Ge2SiC [Pmm2], +3% biaxial strain in the (001) plane, other dimensions held
functional: DFT (PBEsol)
density of states within about 0.2 eV of the Fermi level: 0.228 states/eV per atom
mean Fermi velocity: 8.778 10⁵ m/s
Drude plasma energy (mean over directions): 5.509 eV
resistivity times mean free path, ρλ (mean over directions): 15.51 10⁻¹⁶ Ω m²

Rh₂AgIn [P4/mmm, #123]
functional: hybrid DFT (HSE06)
density of states within about 0.2 eV of the Fermi level: 0.531 states/eV per atom
mean Fermi velocity: 6.119 10⁵ m/s
shear modulus (Hill average): 52.37 GPa
Young's modulus (Hill average): 141.2 GPa
elastic constant C11: 187.7 GPa
elastic constant C12: 147.3 GPa

fluorite-type platinum dialuminide [Fm-3m, #225], +1.2% uniaxial strain parallel to [111]
functional: DFT (PBEsol)
density of states within about 0.2 eV of the Fermi level: 0.395 states/eV per atom
mean Fermi velocity: 9.884 10⁵ m/s
energy relative to the unstrained cell: 1.081 meV/atom
uniaxial stress, positive in tension: 1.643 GPa

RhIn₂ [Fm-3m, #225]
functional: hybrid DFT (HSE06)
remark: doubtful
density of states within about 0.2 eV of the Fermi level: 0.418 states/eV per atom

Cd₆Ga₂N [Fm-3m, #225], lattice fixed to that of Mg₆Ga₂N
functional: WC
density of states within about 0.2 eV of the Fermi level: 0.341 states/eV per atom

Au₃GeBi₂ [I4/mmm, #139]
functional: DFT (PBEsol)
density of states within about 0.2 eV of the Fermi level: 0.429 states/eV per atom

ordered PdIn₀.₅Ga₀.₅ [Fm-3m, #225]
functional: hybrid DFT (HSE06)
density of states within about 0.2 eV of the Fermi level: 0.316 states/eV per atom
mean Fermi velocity: 11.00 10⁵ m/s

RuMo3CN [Imm2], on the lattice of TiMo3CN
functional: SCAN
density of states within about 0.2 eV of the Fermi level: 0.524 states/eV per atom